Simulation summary

Compound, Space group, Method, Result
CdZn2S3, Cmc21, "the study of doping limits (r²SCAN, against HSE06's band edges)", VBM-referenced Fermi energy at the hole-doping limit -0.27 eV; n-type doping limit below the conduction band minimum -0.12 eV
TlSbP2S6, P21, "the study of doping limits (r²SCAN+rVV10, against HSE06's band edges)", VBM-referenced Fermi energy at the hole-doping limit 0.60 eV
Mg2Cd3Se5, Cmc21, "the study of doping limits (r²SCAN+rVV10, against HSE06's band edges)", VBM-referenced Fermi energy at the hole-doping limit 0.06 eV; n-type doping limit below the conduction band minimum -0.47 eV